r2SCAN meta-GGA gives Zr4W2Al3C3 (C2/c, monoclinic) an average atomic basin volume of zirconium from Bader analysis of 13.8 Å3, an average atomic basin volume of tungsten from Bader analysis of 18.8 Å3, an average atomic basin volume of aluminum from Bader analysis of 18.9 Å3 and an average atomic basin volume of carbon from Bader analysis of 11.9 Å3. r2SCAN+U shifted to the HSE06 gap gives RbTlUCl6 (P-31c, trigonal) a static index of refraction (electronic only) of 1.67, a high-frequency dielectric constant of 2.79, a real part of the complex refractive index at 589 nm of 1.70, a long-wavelength refractive-index anisotropy of 0.040, a refractive-index anisotropy at 589 nm of 0.045 and a νd of 33. r2SCAN+rVV10 gives BiIn3Se6 (P21/m, monoclinic) a bulk/shear modulus ratio of 1.91, a longitudinal sound velocity of 2.94 km/s, a transverse elastic wave velocity vt of 1.64 km/s, a mean sound velocity vm of 1.82 km/s, a θ_Debye of 181 K and a glass limit of κ_lat of 0.39 W/mK. r2SCAN+rVV10 predicts that Li2Tl3InBr6 (C2/m, monoclinic) has an electron effective mass of 0.48 m0. r2SCAN meta-GGA gives RuSb2O6 (P42/mnm, tetragonal) a Sb quadrupolar coupling constant CQ (absolute value) of 52.4 MHz and a highest NQR transition frequency for Sb of 14.1 MHz. r2SCAN+U predicts that BiU3O4 (P4/mmm) has an unscreened plasma frequency of 2.25 eV, a Fermi-surface rms average of vF of 3.14 ×10⁵ m/s, a bulk resistivity × electron mean free path of 39.9 ×10⁻¹⁶ Ω m², a min. plasma freq. of 0.74 eV, a maximum plasma frequency of 2.71 eV and a figure of merit ρλ along the optimal transport axis of 29.2 ×10⁻¹⁶ Ω m². r2SCAN meta-GGA predicts that V12RhAl3 (Pmmm) has a magnetic moment per atom of 0.00 μB per atom. r2SCAN meta-GGA predicts that NaCoHfS3 (P21/m, monoclinic) has a magnitude of the spin contribution to the cobalt magnetic moment in the presence of SOC of 1.89 Bohr magnetons and a total spin mag. moment incl. SO coupling of 2.00 μB per formula unit. r2SCAN meta-GGA predicts that Cu2Au2Zn7 (C2/m, monoclinic) has an avg. Bader charge (Cu) of -0.19 e, an avg. Bader charge (Au) of -0.77 e and an avg. Bader charge (Zn) of 0.28 e. r2SCAN meta-GGA gives MgZnAl2 (I-4m2) an avg. Bader charge (Mg) of 1.55 e, an avg. Bader charge (Zn) of -0.84 e and an avg. Bader charge (Al) of -0.36 e. r2SCAN meta-GGA gives La3Mg2Pt3 (P63/mcm) an unscreened plasma frequency of 2.48 eV, a Fermi-surface rms average of vF of 2.83 ×10⁵ m/s, a bulk resistivity × electron mean free path of 25.6 ×10⁻¹⁶ Ω m², a min. plasma freq. of 2.45 eV, a maximum plasma frequency of 2.54 eV and a figure of merit ρλ along the optimal transport axis of 25.0 ×10⁻¹⁶ Ω m². r2SCAN+rVV10 gives CsRb2SbCl6 (R3, rhombohedral) an in-plane (ab) hole effective mass of 6.4 m0 and a hole effective mass along the c axis of 7.0 m0. r2SCAN with spin–orbit coupling predicts that Rb2MgSnS4 (I-4, tetragonal) has a VB spin splitting of 0.00 meV and a spin-orbit-induced spin splitting in the conduction band of 0.00 meV. r2SCAN meta-GGA predicts that AcRhAsN (P4/nmm, tetragonal) has a magnitude of the spin contribution to the rhodium magnetic moment in the presence of SOC of 0.24 Bohr magnetons and a total spin mag. moment incl. SO coupling of 0.32 μB per formula unit. r2SCAN meta-GGA predicts that NbPt8 (I4/mmm) has an ε2^inter(0.5 eV) of 93, an ε2^inter(0.75 eV) of 62, an ε2^inter(1 eV) of 48, an ε2^inter(1.25 eV) of 44, an ε2^inter(1.5 eV) of 41 and an ε2^inter(2 eV) of 31. HSE06 hybrid DFT gives MnSbO2At (P21/m, monoclinic) a theoretical E_gap of 2.12 eV.